Calculated properties

At the HSEsol level, V_Ga⁰ in trigonal Ca2 Ga6 La1 [P3̄1m, trigonal] (simulation box of 54 atoms) shows a DOS within ~0.4 eV of EF of 0.399 states/eV per atom.
At the DFT-HSE06 level, In_Al in tetragonal Al1 La1 Zn1 [P4/nmm, tetragonal] (substitution level 1/8) shows a DOS within ~0.4 eV of EF of 0.631 states/eV per atom.
According to DFT-PBEsol, Ni_Pt in monoclinic Mo1 Pt4 [C2/m, monoclinic] (substitution level 1/24) has a DOS within ~0.4 eV of EF of 0.917 states/eV per atom.
At the DFT-r2SCAN level, V_Zr⁰ in trigonal Si1 Ti1 Zr1 [P31m, trigonal] (simulation box of 27 atoms) shows a DOS within ~0.4 eV of EF of 0.756 states/eV per atom.
At the r2SCAN+SOC level, monoclinic Ag5 Bi1 Te6 [C2/m, monoclinic] shows a DOS within ~0.4 eV of EF of 0.532 states/eV per atom.
According to DFT-r2SCAN, Co_Ta⁰ (next to 12 Co, 2 Nb and 2 Ta) in orthorhombic Co8 Nb1 Ta2 Ti1 [Pmm2, orthorhombic] (simulation box of 24 atoms) has a DOS within ~0.4 eV of EF of 1.143 states/eV per atom, a spin polarization P close to the Fermi level of -15.83 %, a net spin magnetic moment per cell of 24.13 Bohr magnetons and a largest on-site spin moment of 1.783 Bohr magnetons.
At the OFR2 level, hexagonal Ca1 N4 Zr3 [P6₃/mmc, hexagonal] shows a DOS within ~0.4 eV of EF of 0.260 states/eV per atom.
According to DFT-r2SCAN, Au_Ni⁰ in monoclinic Ag1 Au1 Ni2 Sn4 [C2/m, monoclinic] (simulation box of 32 atoms) has a DOS within ~0.4 eV of EF of 0.395 states/eV per atom.